baddeleyite-type hafnia, defect pair of a F atom occupying an O lattice site and a Si atom occupying a Hf lattice site, charge +1, at a 3-fold site of O, C1 symmetry, atom: the defect's Si, with 5 O as neighbours; r2SCAN; on-site force constant (stiffest axis, with all other atoms held) 30.4 eV/Å²; on-site force constant (middle axis, with all other atoms held) 24.1 eV/Å²; on-site force constant (softest axis, with all other atoms held) 23.3 eV/Å²
silicon-I, defect pair of substitutional N and substitutional N, charge 0, D3d symmetry, atom: one of the defect's two N, with 3 Si as neighbours; r2SCAN; on-site force constant (stiffest axis, with all other atoms held) 19.5 eV/Å²; on-site force constant (middle axis, with all other atoms held) 19.4 eV/Å²; on-site force constant (softest axis, with all other atoms held) 6.19 eV/Å²
alpha-quartz silica, F atom occupying an O lattice site, charge -1, C1 symmetry, atom: the defect's F, with 1 Si as neighbours; r2SCAN; on-site force constant (stiffest axis, with all other atoms held) 19.7 eV/Å²; on-site force constant (middle axis, with all other atoms held) 5.56 eV/Å²; on-site force constant (softest axis, with all other atoms held) 4.90 eV/Å²
alpha-aluminum oxide, N atom occupying an O lattice site, charge +2, C1 symmetry, atom: the defect's N, with 1 O and 3 Al as neighbours; r2SCAN; on-site force constant (stiffest axis, with all other atoms held) 25.3 eV/Å²; on-site force constant (middle axis, with all other atoms held) 17.5 eV/Å²; on-site force constant (softest axis, with all other atoms held) 9.47 eV/Å²